Simulation summary

At the r2SCAN+rVV10 level, Cs7Zn12InSe16(1 1 1) surface in P1, #1 shows a surface energy of 0.40 J/m2.
At the r²SCAN level, the (212) surface of ZrIrPt2 in P4/mmm shows a surface energy of 2.47 J/m2.
At the r²SCAN level, IrPt3Si2(1 1 2) surface in I-42d, #122 shows a surface energy of 1.88 J/m2.
According to r²SCAN, Zr2MnIr5B2(3 1 0) surface in P4/mbm, #127 has a surface energy of 2.64 J/m2.
At the r²SCAN level, the (210) surface of Ba2BiScO6 in Fm-3m shows a surface energy of 1.07 J/m2.
At the r²SCAN level, LiAgAl2S4(1 0 1) surface in I-4, #82 shows a surface energy of 0.60 J/m2.
At the r²SCAN level, the (001) surface of Sc4Zr2Cu8Be12Zn3 in C2/m shows a surface energy of 1.89 J/m2.
At the r²SCAN level, Zr30In5CBi18(0001) surface in R-3m, #166 shows a surface energy of 1.10 J/m2.
According to r²SCAN, MoAlSi(1 3 0) surface in C2, #5 has a surface energy of 2.20 J/m2.
At the r²SCAN level, double perovskite strontium yttrium tantalate(1 1 0) surface shows a surface energy of 1.21 J/m2.
At the r²SCAN level, 4H-silicon carbide(21-30) surface shows a surface energy of 3.15 J/m2. Experiment gives SiC (phase not stated) a mean surface energy of 2.8 J/m² (ceramic).
At the r²SCAN level, ZnAu2GeO4(1 1 2) surface in I-42d, #122 (remark: may be polar) shows a surface energy of 0.92 J/m2.